Computed values

* tetragonal NiCoFe (space group I4mm, no. 107), Mn-on-Co substitution, on 1 of 9 sublattice sites: r²SCAN N(E) within ~0.4 eV of EF 0.691 states/eV per atom, near-EF spin polarization -61.07 %, total magnetization of the cell 49.68 μB, maximum spin magnetic moment on a single atom 3.301 μB
* trigonal Pt2Rh (space group P-3m1, no. 164), neutral Pt vacancy, +1.5% equibiaxial strain in (0001) ∥ cubic {111}, supercell size: 27 atoms, μ at the Rh-rich limit: PET-MAD-S 1.6 (machine-learned potential) formation energy E_f 1.2 eV
* cubic Co7Zr4Si6 (space group Im-3m, no. 229), neutral Si on the Co site (6-fold site), periodic cell with 34 atoms: r²SCAN average outward breathing displacement of the defect's nearest neighbours 0.081 Å, maximum host-atom displacement 0.081 Å
* rhombohedral GaAl2ScO6 (space group R3, no. 146), neutral interstitial H, periodic cell with 40 atoms: rev-vdW-DF2 calculated widest DOS gap near the Fermi level EF 3.888 eV, calculated HOMO-LUMO gap 0.000 eV
* hexagonal PbGe2 (space group P-6m2, no. 187): GGA-PBEsol N(E) within ~0.4 eV of EF 0.248 states/eV per atom
* (1 1 0)-oriented tetragonal ordered Zr0.5Ti0.5N surface (space group P4/mmm, no. 123), 4.5 Å thick film: rVV10 (remark: doubtful: it includes the strain energy of another functional's geometry) surface energy γ 1.5 J/m²
* R-phase FeBiO3: vdW-DF2 calculated widest DOS gap near the Fermi level EF 1.149 eV, calculated HOMO-LUMO gap 1.149 eV
* (1 0 0)-oriented monoclinic ordered TiGe0.5Si1.5 surface (space group C2, no. 5), 4.2 Å thick film: DFT-LDA N(E) within ~0.2 eV of EF 0.692 states/eV per atom
* (10-10)-oriented ε-TaN surface (space group P-62m, no. 189), 16.6 Å thick film: GGA-PBE surface energy γ 2.7 J/m²
* monoclinic GaAl2InSe6 (space group Cm, no. 8): HSE06@PBE calculated minimum vertical band gap 1.214 eV
* diamond cubic Si (space group Fd-3m, no. 227): revPBE calculated minimum vertical band gap 2.561 eV; vs lab value: smallest direct gap 3.45 eV (low temperature)
* (1 1 0)-oriented c-BN surface, 5.1 Å thick film: PBE0@PBE calculated band gap 4.7 eV; vs lab value: bulk BN (zincblende, F-43m): band gap 6.2 eV (298 K)
* (10-10)-oriented trigonal Al3NbTi2 surface (space group P-3m1, no. 164), 11.7 Å thick film: GGA-PBE work function Φ 4.0 eV
* monoclinic SnSi2GeO8 (space group Pm, no. 6): GGA-PBE mean atomic volume 10 A^3/atom
* W2TiSSe5, 2D sheet: GGA-PBE electron affinity 5.1 eV
* Cu2Co, (0001) slab, film thickness ~13 Å, {111}-oriented with respect to the parent cubic axes, Au in place of the outermost Cu: DFT-LDA calculated band gap 0.0 eV